DFT results

We ran r²SCAN on YPt5Si (P4/mmm, tetragonal) and found that its N(E_F) is 0.22 per eV per atom.
We ran r2SCAN+U on Mg14ZnNiO16 (Pmmm, orthorhombic) and found that its total magnetic moment per atom is 0.00 μB/atom.